HSE06 ΔSCF on r²SCAN+rVV10 geometries run on fluorinated m-HfO2(-111) at a coverage of 18.3 F atoms nm⁻², surface Hf atom (bonded to 4 F and 4 O; 2.2 Å below the adsorbate-free surface's top heavy atom; one of 2 alike) beside intact adsorbed benzotriazole, surface concentration Γ = 0.76 nm⁻² (remark: its lab check passed, but had no case like this; the surface is metastable, as it has a lower form; a bond of the surface opens; less sure for a transition metal in a compound) finished: hafnium 4f7/2 core-electron binding energy shift (ΔCEBE) from the same level in the substrate = 0.91 eV